## CaMg7Te16O40 (space group P222)
DD-r2SCANH with spin-orbit coupling results
excess of the smallest direct bandgap over the fundamental bandgap at the DD-r2SCANH level: 0.00 eV

## GdPtAs (gadolinium platinum arsenide) (space group #194)
r2SCAN meta-GGA results
atomic volume: 20.6 Å³ per atom

## ScInS2 (scandium indium sulfide) (space group #166)
r2SCAN+rVV10 results
ΔH_f: -1.51 eV per atom

## LiYZr7O16 (lithium yttrium zirconium oxide) (space group #216)
HSE06 hybrid DFT results
ΔH_f: -3.42 eV per atom